Simulation summary

Compound & Case & Method & Result \\
\hline
first intermediate formed when OH⁻ cleaves the Si-N bond of Si(OH)$_3$-NHSi(NH$_2$)$_3$ (a silicon nitride model cluster) in water & 3 further explicit waters, etchant at 1 mol/L, associative path; at this point: adduct & ωB97M-V/SMD//B3LYP-D4 & Wiberg bond index (WBI) for the Si-N bond to the departing group 0.71; IAO-derived charge of the silicon center 1.81 e; IAO charge q(N) of the leaving atom -1.19 e \\
fifth intermediate in the aqueous cleavage of the Si-N bond of Si(OSiH3)2(NH2)-NHSiH3 (a cluster model of silicon oxynitride) by HF with H3PO4 & 3 further explicit waters, etchant at 1 mol/L, its parts already together, associative path; at this point: adduct & ωB97M-V/SMD//B3LYP-D4 & Wiberg bond index (WBI) for the Si-N bond to the departing group 0.47; IAO-derived charge of the silicon center 1.82 e; IAO charge q(N) of the leaving atom -0.92 e; Wiberg bond index of the newly formed Si–F bond 0.51 \\
second intermediate minimum along the reaction coordinate for Si–N scission by H$_3$PO$_4$ in the water-solvated silicon nitride model cluster SiF$_3$-NHSiH$_3$ & 2 further explicit waters, etchant at 1 mol/L, associative path; at this point: adduct & ωB97M-V/SMD//B3LYP-D4 & Wiberg bond index (WBI) for the Si-N bond to the departing group 0.46; IAO-derived charge of the silicon center 2.02 e; IAO charge q(N) of the leaving atom -0.95 e; Wiberg bond index of the newly formed Si–O bond 0.64 \\
the first transition state in the aqueous cleavage of the Si-N bond of Si(NH2)2(OH)-NHSiH3 (a cluster model of silicon nitride) by acid hydrolysis with H3O⁺ & 6 further explicit waters, etchant at 1 mol/L, associative path; at this point: Si-O forms & ωB97M-V/SMD//B3LYP-D4 & Wiberg bond index (WBI) for the Si-N bond to the departing group 0.78; IAO-derived charge of the silicon center 1.79 e; IAO charge q(N) of the leaving atom -1.20 e; Wiberg bond index of the forming Si–O bond 0.19 \\
fourth intermediate in the aqueous cleavage of the Si-N bond of Si(NHSiH3)(OH)2-NHSiH3 (a cluster model of silicon nitride) by acid hydrolysis with H3O⁺ & 3 further explicit waters, etchant at 1 mol/L, associative path; at this point: adduct & ωB97M-V/SMD//B3LYP-D4 & Wiberg bond index (WBI) for the Si-N bond to the departing group 0.44; IAO-derived charge of the silicon center 1.83 e; IAO charge q(N) of the leaving atom -0.93 e \\
the first transition state in the aqueous cleavage of the Si-N bond of Si(NHSiH3)2(NH2)-NHSiH3 (a cluster model of silicon nitride) by OH⁻ with N(CH3)4⁺ & 3 further explicit waters, etchant at 1 mol/L, its parts already together, associative path; at this point: Si-O forms & ωB97M-V/SMD//B3LYP-D4 & Wiberg bond index (WBI) for the Si-N bond to the departing group 0.76; IAO-derived charge of the silicon center 1.71 e; IAO charge q(N) of the leaving atom -1.17 e; Wiberg bond index of the forming Si–O bond 0.15 \\
the second transition state in the aqueous cleavage of the Si-N bond of Si(NHSiH3)(NH2)2-NHSiH3 (a cluster model of silicon nitride) by two HF & 3 further explicit waters, etchant at 1 mol/L, its parts already together, associative path; at this point: 2 H transfers & ωB97M-V/SMD//B3LYP-D4 & Wiberg bond index (WBI) for the Si-N bond to the departing group 0.77; IAO-derived charge of the silicon center 1.77 e; IAO charge q(N) of the leaving atom -1.18 e \\
first TS for hydrolysing the Si-N bond of the SiF$_3$-NHCH$_3$ cluster, a model of SiCN, in acid with H$_3$O⁺ in water & 3 further explicit waters, etchant at 1 mol/L, associative path; at this point: Si-O forms & ωB97M-V/SMD//B3LYP-D4 & Wiberg bond index (WBI) for the Si-N bond to the departing group 0.64; IAO-derived charge of the silicon center 2.13 e; IAO charge q(N) of the leaving atom -0.71 e; Wiberg bond index of the forming Si–O bond 0.04 \\